Formula  Space group  Theory  Formation energy from the elements [eV atom⁻¹]  observed
YNdRb<sub>2</sub>Se<sub>4</sub>  P2/m, #10  r²SCAN+rVV10  -2.03  -
CrTi5(PO4)6  P1  r²SCAN+U  -2.77  -
SrPt2Sb2  I4/mmm  r2SCAN  -0.75  -
BiAgSr<sub>3</sub>O<sub>6</sub>  R-3c, #167  r2SCAN  -2.08  -
Ni<sub>9</sub>FeTa<sub>2</sub>  P4/mmm, #123  r2SCAN  -0.20  -
InMg<sub>2</sub>CuS<sub>4</sub>  I-42m, #121  r2SCAN  -1.13  -
ScY<sub>2</sub>As<sub>2</sub>  P4/mbm, #127  r2SCAN  -1.37  -
AlMn<sub>2</sub>CrC  P4/mmm, #123  r2SCAN  -0.15  -
ZrBeGe  P63/mmc  r2SCAN  -0.71  -
RhPtSr<sub>2</sub>O<sub>6</sub>  C2/m, #12  r2SCAN  -1.74  -
dicesium carbonate (Cs<sub>2</sub>CO<sub>3</sub>)  Pnma, #62  r2SCAN  -1.88  Cs2CO3 (P21/c): formation enthalpy -1.9687 eV/atom (298 K)
AlPd<sub>12</sub>Sc<sub>3</sub>  P4/mmm, #123  r2SCAN  -0.80  -
Pt<sub>4</sub>Zr<sub>3</sub>Hf<sub>3</sub>  Pm, #6  r2SCAN  -0.89  -
MoSeS<sub>3</sub>Cl  P-1, #2  r²SCAN+rVV10  -0.58  -
RuCeRa<sub>2</sub>O<sub>6</sub>  Fm-3m, #225  r2SCAN  -2.69  -
VFe4  P42/m  r2SCAN  -0.09  -
SnRa<sub>4</sub>I<sub>4</sub>  C2/m, #12  r²SCAN+rVV10  -1.57  -
Au<sub>3</sub>Ag<sub>2</sub>Ca<sub>2</sub>  C2/m, #12  r2SCAN  -0.55  -
KAg3Cl6  Cmmm  r²SCAN+rVV10  -0.95  -
Ni<sub>2</sub>LaPN  Cmcm, #63  r2SCAN  -0.94  -
Rb2ReI2Br4  I4/m  r²SCAN+rVV10  -1.08  -
PtRuNi<sub>6</sub>  P4/mmm, #123  r2SCAN  0.01  -
Zn<sub>3</sub>V<sub>4</sub>Hf<sub>2</sub>C<sub>3</sub>  C2/c, #15  r2SCAN  -0.60  -
Ni7PtSi8  P-1  r2SCAN  -0.50  -
TaSe<sub>2</sub>Br<sub>2</sub>  P-1, #2  r²SCAN+rVV10  -0.82  -
Ac<sub>2</sub>AgCsF<sub>8</sub>  P2/m, #10  r2SCAN  -3.65  -
AgPd<sub>4</sub>Sr  F-43m, #216  r2SCAN  -0.34  -
Pt<sub>9</sub>NiSc<sub>2</sub>  P4/mmm, #123  r2SCAN  -0.76  -
Ru<sub>8</sub>Zn<sub>2</sub>Bi<sub>6</sub>O<sub>27</sub>  C2, #5  r2SCAN  -1.22  -
MoPd4Pt  P2/m  r2SCAN  -0.10  -
ZnCo<sub>2</sub>Ge  P4/mmm, #123  r2SCAN  0.01  -
HfPbTl<sub>2</sub>Cl<sub>8</sub>  P2/m, #10  r²SCAN+rVV10  -1.64  -